## delta′-dititanium nitride, (001) surface, 8.8 Å thick film
DFT (r2SCAN) results
remark: doubtful: it includes the strain energy of another functional's geometry
γ_surf: 2.02 J/m²